Calculated properties

ordered Zr2.5Ti0.5O (space group #4) by DFT-r2SCAN => crystal density 6.45 g/cm^3, energy above the lowest-energy combination of other phases 46 meV atom⁻¹, cohesive energy 6.34 eV atom⁻¹, electronic density of states at the Fermi level N(EF) 0.63 per eV per atom
MgTiO2 (space group #8), no spin by r2SCANh => V/N 9.5 Å3/atom
LuY2O4F (space group #12) by DFT-HSE06 => calculated bandgap 5.14 eV
rhombohedral CsGeCl3 (space group #160) by G0W0 with the Wannier-Mott model (from r2SCAN) => lowest zero-momentum exciton energy EX (G0W0/BSE) 3.23 eV
CsKPt2Te4 (space group Cm) by DFT-PBE => magnetization M 0.00 μB/atom
CsRa2Br5 (space group #140) by DFT-HSE06 => calculated bandgap 5.43 eV
Sc3Ru3P2N (space group #189) by DFT-PBE => crystal density 6.70 g/cm^3, cohesive energy 5.77 eV atom⁻¹, electronic density of states at the Fermi level N(EF) 0.53 per eV per atom
BaLa2S4 (space group #122) by DFT-r2SCAN => V/N 25.7 Å3/atom
TlMnCl3 (space group #62) by r2SCAN+rVV10 => magnetization M 0.00 μB/atom
Hf4CuP4 (space group #187) by DFT-r2SCAN => crystal density 9.86 g/cm^3, cohesive energy 5.95 eV atom⁻¹, electronic density of states at the Fermi level N(EF) 0.31 per eV per atom
Sc3Cr2Si3 (space group Cmcm) by DFT-r2SCAN => V/N 17.4 Å3/atom
NaZnP (space group #160) by r2SCAN+rVV10 => V/N 21.6 Å3/atom